r2SCAN meta-GGA run on Al on Si sites at the (211) twin boundary in C11b WSi2, solute swapped for a Si atom 2.5 Å from the plane of the boundary, one per 0.85 nm² of boundary area (remark: not checked against measurements) finished: solute binding energy relative to a substitutional site in bulk WSi2, negative if bound = 0.00 eV